First-principles data

| Formula | Space group | Case | Theory | Remark | Result |
|---|---|---|---|---|---|
| D03 Fe3Al | - | neutral interstitial oxygen atom, 32-atom cell, Al-rich | r2SCAN+rVV10 | doubtful: it includes the strain energy of another functional's geometry | formation energy -1.6 eV |
| Cu3In2GaSe6 | C2 | - | DFT (PBEsol) | - | formation energy -0.4 eV/atom |
| (001)-oriented Na2AgCl3 surface | Immm | 11.7 Å film | mBEEF | - | ionization potential 5.6 eV |
| IrPd3Ge2Si2 | Pm | - | revTPSS | doubtful: it includes the strain energy of another functional's geometry | formation energy -0.6 eV/atom |
| Cu3FeS4 | I-42m | gold dopant on an iron site, 1 in 4 | DFT (PBEsol) | - | lattice constant a 5.158 Å; lattice constant c 10.24 Å; mean distance from the doped site to its 4 nearest neighbours 2.371 Å; change in volume per atom 1.640 % |
| RuIr7 | Fm-3m | - | r2SCAN+rVV10 | - | density of states within about 0.4 eV of the Fermi level 0.900 states/eV per atom |
| (010)-oriented TiCo3Al2 surface | Cmmm | 6.1 Å film | r2SCAN meta-GGA | - | density of states within about 0.2 eV of the Fermi level 0.537 states/eV per atom; spin polarisation near the Fermi level -23.92 %; largest spin moment on one atom 0.913 μB |
| Zn4P6N12S | I-43m | - | optB88-vdW | - | calculated widest gap near the Fermi level 4.525 eV; calculated gap between filled and empty levels 4.525 eV |
| DyBiV2O8 | I-4m2 | - | DFT (PBEsol) | - | formation energy -2.5 eV/atom |
| (11-20)-oriented ScS surface | P63/mmc | 7.2 Å film | r2SCAN meta-GGA | - | work function 3.0 eV |
| SrLaAgIn | F-43m | - | SevenNet-l3i5 (machine-learned potential) | - | formation energy -0.4 eV/atom |
| Ta3NbCo8 | P-4m2 | neutral missing tantalum atom (next to 12 Co, 2 Nb and 2 Ta), 24-atom cell | DFT (PBEsol) | - | density of states within about 0.4 eV of the Fermi level 1.407 states/eV per atom; spin polarisation near the Fermi level -3.33 %; net spin moment of the cell 1.199 μB; largest spin moment on one atom 0.109 μB |
| AlB2-type YB2 | - | potassium dopant on an yttrium site, 1 in 8 | DFT (PBEsol) | - | substitution energy 5.5 eV |
| MgCd2Zn5O8 | Pm | neutral missing cadmium atom (site 1 of 2), 32-atom cell | r2SCAN meta-GGA | - | mean outward shift of the defect site's first shell of neighbours 0.069 Å; largest shift of a host atom 0.123 Å |
| Fe5GaAl4 | P4/mmm | - | HSE06 hybrid DFT | doubtful: the run may have ended in a false, metastable or unconverged electronic or spin state | magnetic moment 0.7 μB/atom |
| Hf3ZrS7Te | Pm | neutral antisite zirconium on the hafnium sublattice (next to 4 S), 24-atom cell, from the pure elements | DFT-LDA | doubtful: it includes the strain energy of another functional's geometry | formation energy -0.1 eV |